Compound & Space group & Case & Theory & Remark & Result \\
\hline
zinc-blende BeSe & F-43m & Pt substituting for Be, 1 in 27 & DFT (r2SCAN) & - & net spin moment of the cell 1.998 μB; largest spin moment on one atom 0.842 μB \\
Ba$_{3}$MgTaNbO$_{9}$ & No. 156 & neutral Nb interstitial (Nb$_{i}$), simulation box of 30 atoms & optPBE-vdW & - & net spin moment of the cell 2.91 μB; largest spin moment on one atom 1.606 μB \\
SrHfO$_{3}$ & No. 63 & Ru substitutional on Sr (RuSr) (4-fold site), 1 of 8 replaced & DFT (r2SCAN) & - & net spin moment of the cell 4 μB; largest spin moment on one atom 2.810 μB \\
Zn$_{3}$Mo$_{2}$O$_{9}$ & No. 11 & H substitutional on O (HO) (site 7 of 7), 1 of 18 replaced & DFT (PBEsol) & - & net spin moment of the cell 1 μB \\
Cs$_{2}$TeO$_{2}$F$_{4}$ & No. 12 & neutral vacant Cs site (VCs), simulation box of 36 atoms & DFT (r2SCAN) & - & net spin moment of the cell 1 μB; largest spin moment on one atom 0.207 μB \\
cubic BaSnO3 & Pm-3m & Co substituting for Sn, 1 in 8 & MS0 & - & net spin moment of the cell 1 μB; largest spin moment on one atom 0.330 μB \\
La$_{3}$InO$_{6}$ & No. 36 & Pb substitutional on In (PbIn), 1 of 4 replaced & DFT (r2SCAN) & - & net spin moment of the cell 1 μB; largest spin moment on one atom 0.280 μB \\
ZrTiSnS$_{6}$ & No. 156 & Ga substitutional on Ti (GaTi), 1 of 4 replaced & HSE06+D3(BJ) & doubtful & net spin moment of the cell 0.500 μB; largest spin moment on one atom 0.079 μB \\
Na$_{3}$NbS$_{2}$Se$_{2}$ & No. 42 & neutral Nb-on-Na antisite (NbNa) (14-fold site), simulation box of 32 atoms & DFT (r2SCAN) & - & net spin moment of the cell 2 μB; largest spin moment on one atom 1.005 μB \\
Ga$_{4}$Al$_{4}$N$_{7}$P & No. 8 & neutral P interstitial (P$_{i}$), simulation box of 32 atoms & r²SCAN+D3(BJ)-ATM & doubtful & net spin moment of the cell 0.500 μB; largest spin moment on one atom 0.092 μB \\
hexagonal InGaO3 & P63/mmc & Gd substituting for In, 1 in 6 & DFT (PBEsol) & - & net spin moment of the cell 7 μB; largest spin moment on one atom 6.785 μB \\
chalcopyrite ZnSiAs$_{2}$ & - & Ni substitutional on Zn (NiZn), 1 of 8 replaced & DFT (PBEsol) & doubtful: the moment doesn't fit the electron count, so bands are partly filled on this k-mesh & net spin moment of the cell 1.179 μB; largest spin moment on one atom 0.498 μB \\
PoSbBr & No. 156 & Ta substitutional on Po (TaPo), 1 of 9 replaced & HSE12 & - & net spin moment of the cell 1 μB; largest spin moment on one atom 0.678 μB \\
geikielite (MgTiO$_{3}$) & - & Cu substitutional on Ti (CuTi), 1 of 14 replaced & r²SCAN0 & - & net spin moment of the cell 1 μB \\
ScNi2AsO6 & R3 & Ti substituting for Sc, 1 in 4 & LDA+U & - & net spin moment of the cell 1 μB; largest spin moment on one atom 1.649 μB \\
CrSbSe & No. 198 & neutral Se-on-Cr antisite (SeCr), simulation box of 24 atoms & DFT (r2SCAN) & - & net spin moment of the cell 22 μB; largest spin moment on one atom 3.311 μB \\
Ba2YCu4O8 & Cmmm & Co substituting for Cu (site 1 of 2), 25% Co & DFT (r2SCAN) & doubtful & net spin moment of the cell 1.907 μB; largest spin moment on one atom 1.723 μB \\
wolframite-type InVO$_{4}$ & - & P substitutional on In (P$_{In}$), 1 of 4 replaced & DFT (PBEsol) & - & net spin moment of the cell 2 μB; largest spin moment on one atom 1.061 μB \\
ordered GaSe$_{0.25}$S$_{0.75}$ & No. 187 & Zn substitutional on Ga (ZnGa) (site 4 of 4), 1 of 24 replaced & r²SCAN+D3(BJ) & doubtful & net spin moment of the cell 0.125 μB; largest spin moment on one atom 0.017 μB \\
full-Heusler ZrFe$_{2}$Si & - & neutral vacant Zr site (VZr), simulation box of 32 atoms & SCAN & doubtful: the moment doesn't fit the electron count, so bands are partly filled on this k-mesh & net spin moment of the cell 21.33 μB; largest spin moment on one atom 2.396 μB \\
Sn$_{2}$NiF$_{6}$ & - & Ga substitutional on Ni (GaNi) in a sheet, 1 of 4 replaced & DFT (PBEsol) & - & net spin moment of the cell 5 μB; largest spin moment on one atom 1.447 μB \\
monazite-type BiPO4 & P21/c & Mo substituting for P, 1 in 4 & PBEsol+U & - & net spin moment of the cell 0.999 μB; largest spin moment on one atom 0.886 μB \\
In$_{2}$Ga$_{2}$P$_{3}$As & No. 42 & neutral vacant As site (VAs), simulation box of 32 atoms & DFT (r2SCAN) & - & net spin moment of the cell 1 μB; largest spin moment on one atom 0.104 μB \\
ZnMoO$_{4}$ & No. 13 & Se substitutional on Zn (SeZn), 1 of 4 replaced & vdW-DF-cx & doubtful: the run may have ended in a false, metastable or unconverged electronic or spin state & net spin moment of the cell 0.048 μB \\
Cu3Au-type Pd$_{3}$Sn & - & Fe substitutional on Pd (FePd), 1 of 24 replaced & DFT (PBEsol) & doubtful: the moment doesn't fit the electron count, so bands are partly filled on this k-mesh & net spin moment of the cell 3.111 μB; largest spin moment on one atom 2.968 μB \\
Ti$_{3}$In & No. 225 & neutral In-on-Ti antisite (InTi) (next to 4 In and 4 Ti), simulation box of 32 atoms & BEEF-vdW & doubtful & net spin moment of the cell 17.59 μB \\
Ca5CoO6 & C2/m & neutral Ca vacancy (site 1 of 3), 36-atom cell & DFT (r2SCAN) & - & net spin moment of the cell 11 μB; largest spin moment on one atom 2.927 μB \\
ilmenite-type ZnTiO$_{3}$ & - & As substitutional on Ti (AsTi), 1 of 8 replaced & DFT (PBEsol) & - & net spin moment of the cell 0.989 μB; largest spin moment on one atom 0.153 μB \\
Sn$_{3}$Br$_{2}$I$_{4}$ & No. 164 & Se substitutional on Br (SeBr), dopant: Se, 25% & hybrid DFT (HSE06) & doubtful & net spin moment of the cell 1 μB \\
MnVP2O8F2 & P-1 & neutral Mn-on-P antisite, 28-atom cell & N12 & - & net spin moment of the cell 9.999 μB; largest spin moment on one atom 3.517 μB \\
ordered Ge$_{1.5}$Si$_{1.5}$N$_{4}$ & No. 146 & In substitutional on Ge (InGe), 1 of 6 replaced & DFT (PBEsol) & - & net spin moment of the cell 0.999 μB; largest spin moment on one atom 0.123 μB \\
thallium hexachloroplatinate (Tl2PtCl6) & Fm-3m, cubic & Fe atom occupying a Pt lattice site, substitution level 1/4 & PBEsol+SOC & - & net spin moment of the cell 2.002 μB; largest spin moment on one atom 1.853 μB; largest orbital moment on one atom, in size 0.459 μB \\